Calculations on Oᵢ-Oᵢ in o-hafnia (#29) (charge -1, spin 1/2, about C1 symmetry, nucleus: Hf with 9 O at 2.03 to 2.85 Å, 2.08 Å from the atom with the most spin) with r2SCAN on HSE06 geometries (remark: this charge is never the stable one; the electron may be partly the host's own; the isotropic part lacks core polarization) yield an isotropic component of the ¹⁷⁷Hf hyperfine tensor of -24.2 MHz and a ¹⁷⁷Hf anisotropic hyperfine parameter b (A∥ = a + 2b) of 0.88 MHz. Calculations on the Y_Zr defect in HZO (#7) (polar orthorhombic phase, Hf and Zr in alternate (001) planes, charge 0, spin 1/2, about C1 symmetry, nucleus: Hf with 7 O at 2.03 to 2.28 Å, 4.53 Å from the atom with the most spin) with PBEsol on HSE06 geometries (remark: a lower, rearranged state exists; the isotropic part lacks core polarization) yield an isotropic component of the ¹⁷⁷Hf hyperfine tensor of 0.09 MHz and a ¹⁷⁷Hf anisotropic hyperfine parameter b (A∥ = a + 2b) of 1.87 MHz. With PBEsol on HSE06 geometries, we obtain for La_Hf-Hᵢ in zircon-type hafnium silicate (charge +2, spin 1, about C1 symmetry, nucleus: Hf with 8 O at 2.03 to 2.30 Å, 2.09 Å from the atom with the most spin) (remark: the defect's images may have set the spin's place; the isotropic part lacks core polarization) an isotropic component of the ¹⁷⁷Hf hyperfine tensor of -6.33 MHz and a ¹⁷⁷Hf anisotropic hyperfine parameter b (A∥ = a + 2b) of -0.23 MHz.